Calculated properties

According to r²SCAN+rVV10, monoclinic LiNpSn2Br8 (space group #10) has a shortest Li–Br distance of 2.72 Å, a shortest Sn–Br distance of 2.85 Å and a shortest Np–Br distance of 2.88 Å.

At the DFT (r2SCAN) level, rhombohedral Sc4Pd2ZnGa (space group #166) shows a shortest Sc–Pd distance of 2.86 Å, a shortest Sc–Zn distance of 2.87 Å and a shortest Sc–Ga distance of 2.88 Å.

According to r²SCAN+rVV10, trigonal NaInZrBr6 (space group #163) has a shortest Zr–Br distance of 2.64 Å, a shortest Na–Br distance of 2.91 Å and a shortest In–Br distance of 3.20 Å.

According to DFT (r2SCAN), tetragonal FeRh2Zn (space group #123) has a shortest Fe–Rh distance of 2.57 Å and a shortest Rh–Zn distance of 2.60 Å.

According to r²SCAN+rVV10, KAuZrTe2Se (space group P21/m) has a shortest Au–Se distance of 2.59 Å, a shortest Zr–Se distance of 2.71 Å, a shortest Au–Te distance of 2.81 Å, a shortest Zr–Te distance of 2.84 Å and a shortest K–Se distance of 3.31 Å.

According to r²SCAN+U, monoclinic CuCoRhF6 (space group #7) has a shortest Cu–F distance of 1.95 Å, a shortest Co–F distance of 1.96 Å and a shortest Rh–F distance of 1.99 Å.

According to r²SCAN+rVV10, orthorhombic MnHfSe3 (space group #40) has a shortest Hf–Se distance of 2.50 Å and a shortest Mn–Se distance of 2.54 Å.

According to r²SCAN+rVV10, rhombohedral CsAg2Sb (space group #166) has a shortest Ag–Sb distance of 2.83 Å and a shortest Cs–Ag distance of 3.53 Å.

At the r²SCAN+U level, triclinic Ag6CuF12 (space group #2) shows a shortest Cu–F distance of 1.90 Å and a shortest Ag–F distance of 2.10 Å.

At the DFT (r2SCAN) level, rhombohedral Ni3Rh3Pt (space group #148) shows a Ni–Ni nearest-neighbor distance of 2.55 Å, a shortest Ni–Rh distance of 2.57 Å and a shortest Ni–Pt distance of 2.58 Å.

According to r²SCAN+U+rVV10, Rb3K3CrBr8 (space group C2/m) has a shortest Cr–Br distance of 2.60 Å, a shortest K–Br distance of 3.23 Å and a shortest Rb–Br distance of 3.35 Å.

According to DFT (r2SCAN), tetragonal HgZnGeS4 (space group #82) has a shortest Ge–S distance of 2.24 Å, a shortest Zn–S distance of 2.36 Å and a shortest Hg–S distance of 2.55 Å.

At the r²SCAN+rVV10 level, rhombohedral Ba2SrZn2Ga2 (space group #166) shows a shortest Zn–Ga distance of 2.64 Å, a shortest Sr–Zn distance of 3.31 Å and a shortest Ba–Ga distance of 3.40 Å.

At the DFT (r2SCAN) level, Cu3TeS3F (space group R3m) shows a shortest Cu–F distance of 2.17 Å, a shortest Cu–S distance of 2.25 Å and a shortest Te–S distance of 2.41 Å.

According to r²SCAN+rVV10, rhombohedral NaDySe2 (space group #166) has a shortest Dy–Se distance of 2.86 Å and a shortest Na–Se distance of 3.00 Å.

According to DFT (r2SCAN), Ni2TiGe (space group Fm-3m) has a shortest Ni–Ge distance of 2.52 Å and a shortest Ni–Ti distance of 2.52 Å.

At the DFT (r2SCAN) level, hexagonal Mg4Rh2SnSi (space group #187) shows a shortest Rh–Si distance of 2.52 Å, a shortest Rh–Sn distance of 2.52 Å, a shortest Mg–Rh distance of 2.82 Å and a Mg–Mg nearest-neighbor distance of 2.84 Å.

At the DFT (r2SCAN) level, orthorhombic TiCrMn (space group #74) shows a Cr–Cr nearest-neighbor distance of 2.36 Å, a shortest Cr–Mn distance of 2.41 Å and a shortest Ti–Mn distance of 2.80 Å.

At the DFT (r2SCAN) level, Sc2Ni9Cu (space group P4/mmm) shows a shortest Ni–Cu distance of 2.46 Å, a Ni–Ni nearest-neighbor distance of 2.46 Å and a shortest Sc–Ni distance of 2.57 Å.

According to DFT (r2SCAN), orthorhombic La3Fe2Si7 (space group #65) has a shortest Fe–Si distance of 2.28 Å and a shortest La–Si distance of 2.99 Å.

According to DFT (r2SCAN), tetragonal Ca4YPt5 (space group #123) has a shortest Y–Pt distance of 2.95 Å and a shortest Ca–Pt distance of 2.98 Å.

At the DFT (r2SCAN) level, orthorhombic TiCo3Al2 (space group #65) shows a shortest Ti–Co distance of 2.47 Å and a shortest Co–Al distance of 2.49 Å.

At the r²SCAN+rVV10 level, tetragonal Fr4TeSe (space group #123) shows a shortest Fr–Se distance of 3.72 Å and a shortest Fr–Te distance of 3.86 Å.

At the DFT (r2SCAN) level, Ra2RuF8 (space group C2/m) shows a shortest Ru–F distance of 1.87 Å and a shortest Ra–F distance of 2.64 Å.

At the DFT (r2SCAN) level, rhombohedral LiAg2CdCl6 (space group #146) shows a shortest Li–Cl distance of 2.52 Å, a shortest Cd–Cl distance of 2.60 Å and a shortest Ag–Cl distance of 2.62 Å.

At the DFT (r2SCAN) level, rhombohedral Ti3Al4C6 (space group #166) shows a shortest Al–C distance of 1.89 Å and a shortest Ti–C distance of 2.21 Å.

At the DFT (r2SCAN) level, tetragonal Sr2Pd3ZnGe4 (space group #115) shows a shortest Pd–Ge distance of 2.54 Å, a shortest Zn–Ge distance of 2.58 Å and a shortest Sr–Ge distance of 3.33 Å.

According to DFT (r2SCAN), tetragonal Nb2PtBe2 (space group #127) has a Be–Be nearest-neighbor distance of 2.18 Å, a shortest Pt–Be distance of 2.37 Å and a shortest Nb–Be distance of 2.52 Å.

According to r²SCAN+rVV10, tetragonal K2HgBr2F2 (space group #139) has a shortest Hg–F distance of 2.34 Å, a shortest Hg–Br distance of 2.64 Å and a shortest K–F distance of 2.93 Å.

According to DFT (r2SCAN), orthorhombic ScCr2B6 (space group #71) has a B–B nearest-neighbor distance of 1.71 Å, a shortest Cr–B distance of 2.07 Å and a shortest Sc–B distance of 2.70 Å.

At the DFT (r2SCAN) level, hexagonal LaNi2Pt3 (space group #191) shows a shortest Ni–Pt distance of 2.55 Å and a shortest La–Ni distance of 3.10 Å.

At the r²SCAN+rVV10 level, monoclinic RbHg2F8 (space group #12) shows a shortest Hg–F distance of 1.96 Å and a shortest Rb–F distance of 2.74 Å.